Simulation summary

1. Li4SiGeS6 (Cm): PBEsol E$_{form}$ -0.97 eV/atom
2. Cs$_2$Na$_4$CuAgO$_4$ (Cmmm): MACE-MPA-0+D3(BJ) (machine-learned potential) E$_{form}$ -1.19 eV/atom
3. Co4NiCu2 (R3m): MACE-MPA-0 (machine-learned potential) E$_{form}$ 0.07 eV/atom
4. CsK2Li3Se3O12 (Imm2): SCAN+rVV10 (remark: doubtful: it includes the strain energy of another functional's geometry) E$_{form}$ -1.59 eV/atom